Calculations on cobalt zinc oxide (CoZnO2) in Cm with revPBE yield a magnetization M of 0.00 μB per atom.

With DFT-PBE, we obtain for intermetallic MnCoNi6 in Pmm2 a magnetization M of 1.06 μB per atom.

Calculations on cubic SrVO3 (FM spin arrangement) with PW91 (remark: doubtful) yield a magnetization M of 0.08 μB per atom.

Calculations on strontium zirconium ruthenium oxide (Sr2ZrRuO6) in I4/m with DFT (LDA) yield a magnetization M of 0.20 μB per atom.